First-principles data

Within r²SCAN+rVV10, thiophene adsorbed on α-quartz SiO2(0001) with 9.7 geminal silanols per nm² (coverage 0.70 × 10¹⁴ cm⁻², molecular state) is found to have a deformation energy of the surface of 0.02 eV, a deformation energy of the adsorbate of 0.00 eV, an interaction energy of the deformed adsorbate and surface of -0.40 eV and a nonlocal dispersion term of the adsorption energy of -0.23 eV.